Simulation summary

When hexagonal ReWS₂Se₂ (P6̄m2) (biaxial ε_∥ = -0.8%, (112̄0) plane) is calculated with rev-vdW-DF2, the density of states within about 0.2 eV of the Fermi level is 0.360 states/eV per atom.
We ran DFT (PBE) on TiTaAlC (P-6m2) (at 8 GPa) and found that its density of states within about 0.2 eV of the Fermi level is 0.323 states/eV per atom.
When BaPd2Sb2 (P4/mmm) (+1% biaxial strain in the (001) plane) is calculated with DFT (PBEsol), the density of states within about 0.2 eV of the Fermi level is 0.367 states/eV per atom, the energy relative to the unstrained cell is 1.744 meV/atom and the mean in-plane stress, positive in tension is 1.226 GPa.
When antiperovskite ZnCo₃C is calculated with PW91, the density of states within about 0.2 eV of the Fermi level is 1.028 states/eV per atom and the largest spin moment on one atom is 0.000 μB.
We ran DFT (PBEsol) on TaNbVN3 (P-6) (remark: doubtful) and found that its density of states within about 0.2 eV of the Fermi level is 0.189 states/eV per atom.
We ran DFT (PBEsol) on trigonal SiAl₂ (P3̄m1) (remark: doubtful: the k-mesh, or the interpolation on it, may be too coarse) and found that its density of states within about 0.2 eV of the Fermi level is 0.410 states/eV per atom.
When tetragonal In₃Mg (P4/mmm) (optimized from a Cmmm geometry) is calculated with DFT (PBE), the density of states within about 0.2 eV of the Fermi level is 0.468 states/eV per atom, the shear modulus (Hill average) is 10.28 GPa, the Young's modulus (Hill average) is 28.16 GPa, the elastic constant C11 is 53.27 GPa, the elastic constant C12 is 25.54 GPa and the elastic constant C13 is 28.65 GPa.
When orthorhombic CuRh (Cmmm) (pressure: 12 GPa) is calculated with DFT-LDA, the density of states within about 0.2 eV of the Fermi level is 1.140 states/eV per atom and the mean Fermi velocity is 3.769 10⁵ m/s.
We ran DFT (PBE) on orthorhombic PdSi and found that its density of states within about 0.2 eV of the Fermi level is 0.265 states/eV per atom.
We ran LAK on orthorhombic MoW₄Nb₃ (Cmm2) (biaxial ε_∥ = +1%, (001) plane) and found that its density of states within about 0.2 eV of the Fermi level is 0.614 states/eV per atom.
When simple cubic Bi is calculated with AM05, the density of states within about 0.2 eV of the Fermi level is 0.552 states/eV per atom, the mean Fermi velocity is 16.93 10⁵ m/s, the shear modulus (Hill average) is 17.31 GPa, the Young's modulus (Hill average) is 46.68 GPa, the elastic constant C11 is 133.2 GPa and the elastic constant C12 is 10.37 GPa. Experiment gives Bi (R-3m) a shear modulus of 12 GPa (cast) and a Young's modulus of 32 GPa (in tension).
We ran DFT-LDA on rhombohedral PtMgAs₂ (R3m) and found that its density of states within about 0.2 eV of the Fermi level is 0.544 states/eV per atom and its mean Fermi velocity is 5.057 10⁵ m/s.